Formula & Space group & Case & Functional & Remark & Result \\
\hline
ScMn6Ge6 & P6/mmm & Si substituting for Ge (site 3 of 3), 1 in 18 & r²SCAN & - & DOS within ~0.4 eV of E$_F$ 0.387 states/eV per atom; spin polarization around the Fermi energy -17.95 %; total spin moment per cell 37.99 Bohr magnetons; maximum atom-resolved spin moment 2.477 Bohr magnetons \\
InBi & P-6m2 & Hg substituting for In, 1 in 18 & r²SCAN+SOC & doubtful: the cells may differ in a second way, such as a distortion that only some of them made, so their differences needn't come from the stated change & DOS within ~0.4 eV of E$_F$ 0.488 states/eV per atom \\
In$_6$AsSb$_5$ & P4mm & - & PBEsol & doubtful & DOS within ~0.4 eV of E$_F$ 0.361 states/eV per atom \\
Ga2AlN2P & P63mc & Hg substituting for Ga (3-fold site), 6.25% Hg & PBEsol & - & DOS within ~0.4 eV of E$_F$ 0.060 states/eV per atom \\